Simulation summary

Within transition-state theory on HSE06-D3(BJ)//r2SCAN+rVV10 with a ωB97M-V cluster correction, the reaction GaMe3 → GaMe2* + Me* (dissociative adsorption) on fully dehydroxylated α-quartz SiO2(0001) surface terminated by siloxane bridges (computational cell spanning 1.44 nm^2) (remark: r2SCAN+rVV10 missed its lab check on barriers; may be largely strain) is found to have a log10 of the gas-surface reaction rate per available site (s⁻¹) at a reactant partial pressure of 1 Torr and 100 °C of -35.8, a log10 of the gas-surface reaction rate per available site (s⁻¹) at a reactant partial pressure of 1 Torr and 200 °C of -28.6, a log10 of the gas-surface reaction rate per available site (s⁻¹) at a reactant partial pressure of 1 Torr and 300 °C of -23.8, a log10 of the gas-surface reaction rate per available site (s⁻¹) at a reactant partial pressure of 1 Torr and 400 °C of -20.5, a log10 of the rate constant (s⁻¹) for reaction from the adsorbed state at 100 °C of -30.2 and a log10 of the rate constant (s⁻¹) for reaction from the adsorbed state at 200 °C of -21.5.

one In atom filling a single Si vacancy in the uppermost plane of the Ni/Si-terminated NiSi (010) facet (lattice parameters b < a < c) was studied in rev-vdW-DF2 (remark: this method missed its lab check on pure metals), where its E_subst for In replacing Si, with μ(In) = E(InH3, gas) − (3/2)E(H2, gas) and μ(Si) = E(solid Si) per atom equals -2.35 eV and its E_segr from a like site at 5.0 Å depth to this site (negative if exothermic) equals -1.65 eV.

Within r2SCAN meta-GGA, tungsten diffusing interstitially in zinc-blende SiGe (F-43m) (an ordered alloy, path: the lowest for long-range travel, charge 0) (remark: a change of spin could lower the barrier; a doubtful electronic state; not checked against measurements) is found to have a lowest eigenvalue of the saddle-point elastic dipole tensor relative to the orientation-averaged ground state (positive for lattice expansion) of 3.8 eV, a ΔP_2 (ΔP_1 ≤ ΔP_2 ≤ ΔP_3), principal values of the saddle-point elastic dipole minus the orientation-averaged ground-state dipole, positive = expansive of 9.4 eV and a largest principal value of the saddle-point elastic dipole tensor relative to the orientationally averaged ground-state dipole tensor (positive for lattice expansion) of 12.1 eV.

the aqueous ScCl2(H2O)-OSc(OH)2(H2O) + OH⁻ reaction (Sc–O cleavage, Sc2O3 cluster model) (reactants plus 3 explicit H2O, etchant conc. 1 M, hydrolysis route) was studied in r2SCAN-D4/SMD//B3LYP-D4 (remark: this method missed its lab check; the metal has fewer neighbors than in many solids, so may react far more easily than its film; the metal may hold too few waters; ωB97M-V's barriers on metals are below measured ones; forms with a further bridge, which can be much lower, were left out), where its activation free energy at 25 °C (largest rise from the reactants or any earlier minimum) equals 43.7 kJ mol⁻¹ and its log₁₀(k_TST/s⁻¹) per bond (25 °C, [etchant] = 1 M) equals 5.1.

An O atom (bonded to 1 In and 2 Ga; 3.69 Å from the defect) at interstitial H (charge -1; as a hydroxyl; nearest metals Ga at 2.3 Å, Ga at 2.8 Å, Ga at 2.8 Å, Ga at 2.8 Å and Ga at 3.2 Å) in amorphous In-Ga oxide (In:Ga = 1:5) was studied in r2SCAN meta-GGA (remark: such values missed their lab check; a learned potential made the glass; the structure isn't a minimum in HSE06; metals trap two of the electrons, and in HSE06 such forms are almost never as stable as charge +1), where its C_Q(¹⁷O) equals 4.78 MHz and its electric field gradient asymmetry parameter equals 0.36.

Within RPBE on rescaled r2SCAN geometries, O bound to the Si vacancy in MoSi2 (molybdenum disilicide) (I4/mmm) (O coordinated by 2 Si and 1 Mo, vacancy formation energy included, O from H2O releasing H2, removed Si referenced to elemental Si) (remark: not checked against measurements; vacancy energies converge slowly with the cell's size in this crystal) is found to have a dissolution energy neglecting zero-point vibrations of 3.98 eV and a heat of solution with the ZPE correction calculated in r2SCAN of 3.76 eV.

Within r2SCAN-D4//ωB97X-D3(BJ), the gas-phase dissociative electron attachment e⁻ + Se(NEtMe)2 → Se(NEtMe) + NEtMe⁻ (remark: not checked against measurements) is found to have a 0 K thermochemical limit for the reaction of 0.99 eV.

cyclo[C(O)CCH2CHCCCH2CH2](ads) on Ir(100) was studied in optB88-vdW//rev-vdW-DF2 (remark: the same calculation in rev-vdW-DF2 missed its lab check), where its formation energy w.r.t. H2O(g) + CH4(g) + H2(g) equals 6.73 eV.

Within HSE06 hybrid DFT, C on O's site next to La on Hf's site in monoclinic HfO2 (P21/c) (charge 0, spin 1/2, on the O site with 4 Hf at a mean 2.20 Å, about C1 symmetry, nucleus: C with 1 O at 1.40 Å, 3 Hf at 2.13 to 2.49 Å and 1 La at 2.56 Å, part of the defect and with the most spin) is found to have an A(¹³C) principal value (smallest in magnitude) of -14.6 MHz, a principal ¹³C hyperfine coupling constant of intermediate magnitude of -18.9 MHz, a largest-magnitude principal component of the carbon-13 HFC tensor of 150 MHz and a core polarisation term of the ¹³C isotropic HFCC of -62.8 MHz.

SiH2F2(ads) → SiH2F(ads) + F(ads) on Si-terminated Mo5Si3(110) was studied in harmonic transition-state theory on rev-vdW-DF2 (remark: this method missed its lab check on barriers; it probably has a faster way to split), where its log10 k_fwd (s⁻¹) at 200 °C equals -1.7, its log10 k_fwd (s⁻¹) at 300 °C equals 0.8, its log10 k_fwd (s⁻¹) at 400 °C equals 2.6, its log10 of the backward rate constant in site⁻¹ s⁻¹ at 300 °C and unit coverages equals 0.7 and its reactive sticking coefficient at 300 °C (log10) equals -5.6.

interstitial-type O defect near the interface of an orthorhombic Hf0.5Zr0.5O2(100) layer on non-crystalline Al2O3 (0.6 Å into the orthorhombic Hf0.5Zr0.5O2 from interface 1, bonded to 1 Al + 1 Hf + 1 O + 1 Zr at charge +2, bonded to 1 Al + 1 Hf + 1 Zr at charge -2) was studied in HSE06 hybrid DFT (remark: one site in one model; the defect moves or rebonds away from this site; this method missed its lab check), where its effective Hubbard correlation energy U of the defect at charge +1 equals -0.63 eV, its effective Hubbard correlation energy U of the defect at charge 0 equals 1.91 eV and its effective Hubbard correlation energy U of the defect at charge -1 equals -0.76 eV.

Within rev-vdW-DF2, AlH(CH3)2* dissociation to Al(CH3)2* + H* on the (110) face of Al-terminated Al3Ta carrying 3.6 N(CH3)2 per nm² (periodic surface cell of 1.4 square nanometres) (remark: this method puts whole depositions too far uphill; the layer rearranges into a higher form than its reference, and a lower one may exist) is found to have a reaction energy E_rxn, non-interacting separate adsorbates of -0.25 eV.

Within binary-encounter-Bethe (BEB) theory on G0W0 levels//ωB97X-D3(BJ), gaseous Rh(NH2)(chd) (name: amido(1,3-cyclohexadiene)rhodium) (remark: not checked against measurements) is found to have a total cross section for ionization by electron impact at 50 eV of 25.3 Å², a total cross section for ionization by electron impact at 70 eV of 26.5 Å², a total cross section for ionization by electron impact at 100 eV of 25.7 Å², a total cross section for ionization by electron impact at 200 eV of 20.4 Å², a total cross section for ionization by electron impact at 500 eV of 12.0 Å² and a total cross section for ionization by electron impact at 1000 eV of 7.27 Å².

Within r2SCAN meta-GGA, an In atom (bonded to 6 O; 3.08 Å from the defect) at an O vacancy holding two H (charge 0; as two H on metals; the missing O was bonded to 4 In; nearest metals In at 2.0 Å, In at 2.2 Å, In at 2.3 Å, In at 2.4 Å and In at 3.3 Å) in In2O3 in the amorphous phase (remark: not checked against measurements; a learned potential made the glass; with the core hole its sign may differ) is found to have an initial-state In 1s core-level binding energy shift relative to the In average in the defect-free film of -0.16 eV and a defect-induced initial-state shift in the In 1s binding energy of the same atom of 0.04 eV.

Within ωB97X-D3(BJ), the transition state of the gas-phase abstraction Sc(Me-amd)Cp2 + H → Sc(CH3NC(CH2)NCH3)Cp2 + H2 (doublet path; Me-amd: N,N'-dimethylacetamidinate) is found to have a magnitude of the imaginary vibrational frequency of 1464 cm^-1, a Hirshfeld charge of the first reactant fragment of 0.01 e and an excess of spin-up over spin-down electrons on the first reactant's atoms of 0.57.

A Zn atom (bonded to 4 O; to 5 O without the defect; 2.26 Å from the defect) at an O vacancy holding one H (charge +1; as H on metal; the missing O was bonded to 2 Ga and 1 Zn; nearest metals Ga at 1.9 Å, Ga at 1.9 Å, Zn at 2.3 Å, Zn at 3.6 Å and Zn at 3.7 Å) in amorphous oxide with a metal composition of In:Ga:Zn = 1:4:1 was studied in HSE06 on r2SCAN geometries (remark: such values missed their lab check; a learned potential made the glass), where its nuclear quadrupole coupling constant C_Q of ⁶⁷Zn equals 23.7 MHz.

a single Al atom adsorbed on a free-standing buckled antimonene monolayer was studied in HSE06 hybrid DFT (remark: such sites, shapes and spins missed their lab check), where its spin magnetic moment per supercell, charge state -1 equals 0.0 μB, its d(Al–Sb) to the nearest neighbour at q = -1 equals 2.56 angstrom and its Q_B(Al) at q = -1 equals 1.62 e.

Within r2SCAN-D4/SMD//B3LYP-D4, the aqueous cleavage of the Ta-N bond of TaO(OH)2-NHTaO(OH)2 (a cluster model of the oxidised surface of a nitride of Ta) by H2O2 (keeping its O-O bond) (3 further explicit waters, etchant at 1 mol/L, a path on which the metal first binds the new group) (remark: this method missed its lab check; includes the metal's uptake of water; the metal may hold too few waters; forms with a further bridge, which can be much lower, were left out) is found to have a Gibbs free energy of association of the separated reactants into the reactant complex at 25 °C of -101.3 kJ mol⁻¹, a free energy of the Ta–O bond-forming transition state TS1 relative to the isolated reactants at 25 °C of -93.2 kJ mol⁻¹, a ΔG(INT1) at 25 °C relative to separated reactants (scissile bond intact, incoming non-water ligand coordinated to the metal) of -115.0 kJ mol⁻¹ and a ΔG(IM2) relative to isolated reactants (bond unbroken, new metal-bound group other than H₂O, T = 25 °C) of -116.8 kJ mol⁻¹.

Mo randomly substituted for Cu in Cu (copper) (Fm-3m) (concentration of 5.8 per 100 lattice sites, magnetic moments initialized parallel) was studied in LDA on PBEsol geometries (remark: relaxed without spin), where its Fermi-level DOS per atom equals 0.42 states/(eV atom).

An In atom (bonded to 5 O; 3.05 Å from the defect) at an O vacancy with one H 2.2 Å away (charge -1; as H on metal; the missing O was bonded to 1 In, 1 Ga and 2 Zn; the metals nearest to the vacant site are Zn at 1.4 Å, Ga at 1.5 Å, Zn at 2.0 Å, In at 2.4 Å and Zn at 3.4 Å) in amorphous oxide with a metal composition of In:Ga:Zn = 4:2:3 was studied in r2SCAN meta-GGA (remark: such values missed their lab check, which had only other elements; a learned potential made the glass; it may ionize in a larger cell; metals trap two of the electrons, and in HSE06 such forms are almost never as stable as charge +1), where its ¹¹⁵In C_Q equals -192 MHz and its electric field gradient asymmetry parameter equals 0.74.

Within r2SCAN+rVV10//rev-vdW-DF2, the surface reaction Pt(CH2CHCH2)2* → Pt(CH2CHCH2)(CH2CHCH)* + H* over PtSi(011), Si-terminated, axes b < a < c, with a preadsorbed Si density of 15.8 per nm² (periodic surface cell of 1.58 square nanometres) (remark: the same calculation in rev-vdW-DF2 missed its lab check on clean surfaces' barriers; the surface itself rearranges; the layer rearranges into a higher form than its reference, and a lower one may exist; the search may have missed a lower arrangement of the layer) is found to have an energy barrier for the surface reaction from the adsorbed initial state of 1.47 eV and an apparent activation energy relative to the gas-phase reactant of -1.81 eV.

Within r2SCAN meta-GGA, nickel diffusing by the vacancy mechanism in Ru2Al3 (I4/mmm) (on the Ru sublattice, in a pair with one Ru vacancy) (remark: not checked against measurements) is found to have an E_b(solute–vacancy), with E_b > 0 for attraction of 0.23 eV.

Within r2SCAN on PBEsol geometries, Si randomly substituted for Co in Co2Si (dicobalt silicide) (Pnma) (18% Co-site defects, equivalent to 12.0 in every 100 lattice sites, spins initialized ferromagnetically) (remark: any ferromagnetism of this host is weak, and may not be real; a cell changed shape, which a film might not allow; this functional tends to overestimate metals' moments) is found to have a Fermi-level DOS per atom of 0.45 states/(eV atom).

Within transition-state theory with Eckart tunneling on PW6B95-D3(BJ)//ωB97X-D3(BJ), the gas-phase reaction HfCp2Cl2 + cyclo[OSiH2OSiH2] → Hf(OSiH2OSiH2(cyclo[CHCHCHCHCH]))CpCl2 (second reactant: a molecular model of a siloxane ring of two Si; surface modeled: silica) (remark: not checked against measurements) is found to have a log10(k_∞/cm³ molecule⁻¹ s⁻¹) at 100 °C of -24.0, a log10(k_∞/cm³ molecule⁻¹ s⁻¹) at 200 °C of -22.1, a log10(k_∞/cm³ molecule⁻¹ s⁻¹) at 300 °C of -20.9 and a log10(k_∞/cm³ molecule⁻¹ s⁻¹) at 400 °C of -20.0.

The reaction P=O + H2 → P(H)-OH of one molecule with one P=O bond in Si28B6P4O75 model of BPSG with three B and two P for every 14 Si (representative site with d(P=O) = 1.45 Å, nearest-neighbour O at 1.45, 1.56, 1.56 and 1.58 Å from the attacked P, =O atom bound to 1 P) was studied in rev-vdW-DF2 on r2SCAN+rVV10 geometries (remark: the same calculation in r2SCAN+rVV10 missed its lab check on reaction energies; the glass is a bond-switching model), where its energy of reaction from the separated gas molecule and glass, negative when energetically favored equals 0.70 eV.

An O atom (bonded to 1 Ga and 2 Zn; 3.69 Å from the defect) at interstitial H (charge -1; as a hydroxyl; nearest metals Zn at 2.4 Å, Zn at 2.5 Å, Zn at 2.5 Å, Zn at 2.6 Å and Ga at 2.8 Å) in amorphous gallium-zinc oxide (1:5 Ga:Zn) was studied in r2SCAN meta-GGA (remark: such values missed their lab check; a learned potential made the glass; metals trap two of the electrons, and in HSE06 such forms are almost never as stable as charge +1; includes a lasting rearrangement of the glass), where its C_Q(¹⁷O) equals 4.95 MHz and its electric field gradient asymmetry parameter equals 0.29.

the reactant complex of the gas-phase reaction HfCl4 + Si(OH)3(Si(OH)3) → Hf(Si(OH)3)Cl3 + SiCl(OH)3 (singlet; second reactant: a molecular model of an oxygen vacancy, which is an Si-Si bond; surface modeled: silica) was studied in ωB97X-D3(BJ), where its Hf–Cl distance (bond broken in the reaction) equals 2.47 angstrom, its Hf-Cl Mayer bond order (bond broken by the reaction) equals 0.73, its interatomic distance for the Si–Si bond that undergoes cleavage equals 2.32 angstrom, its Mayer index for the Si–Si bond that undergoes scission equals 0.89, its separation of the hafnium and silicon atoms between which the reaction forms a bond equals 3.51 angstrom and its Hf-Si MBO (bond formed on reaction) equals 0.00.

Within rev-vdW-DF2 on r2SCAN+rVV10 geometries, one F atom on free-standing graphene with a six-atom hole (one ring) whose 6 rim atoms are replaced by N (remark: r2SCAN+rVV10 missed the one such barrier measured; partly strain, at r2SCAN+rVV10's lattice constant) is found to have a penetration barrier through the sheet from the landing site of 0.75 eV, a relative energy ΔE at the permeation TS (vs. free atom) of -1.10 eV, an E_TS for penetration relative to ½ F2 of 0.07 eV and a transition-state energy for passing through, relative to an adatom on the pristine sheet of 0.79 eV.

Within r2SCAN+rVV10, a carbon interstitial defect in orthorhombic antimony selenide is found to have a Bader charge of the C atom in charge state +4 of -0.77 e, a Bader charge of the C atom in charge state +2 of -0.70 e and a Bader charge of the C atom in charge state -2 of -1.20 e.

an excess Be atom in non-crystalline Si3N4 (Fermi level in the centre of the gap) was studied in DD-PBE0 on r2SCAN geometries (remark: not checked against measurements; a learned potential made the glass; no lower charge was tried; the guest binds to a flaw of the glass in some cells), where its thermodynamically stable charge state equals 0.00 e.

Fluorine diffusing interstitially in Ta4N3 (I4/mmm) (F displacing N from its site, fast direction (near-isotropic), HF and H2 each at 1 bar, dilute, no compound formed) was studied in r2SCAN + harmonic transition-state theory (remark: not checked against measurements), where its log10 permeability in atoms/(m·s) at 100 °C equals -54.0, its log10 permeability in atoms/(m·s) at 400 °C equals -22.0 and its log10 permeability in atoms/(m·s) at 800 °C equals -7.1.

Within r2SCAN meta-GGA, N on O's site next to a vacancy of O in alpha-SnO (P4/nmm) (charge +1, C1 symmetry, atom: the defect's N, with 4 Sn as neighbours) is found to have an Einstein frequency along the stiffest axis (all other atoms fixed) of 553 cm^-1, an Einstein-oscillator wavenumber ν̃_E for one atom vibrating along its second-stiffest axis in an otherwise rigid lattice of 423 cm^-1 and a single-atom vibrational frequency in the softest direction with all other atoms frozen of 417 cm^-1.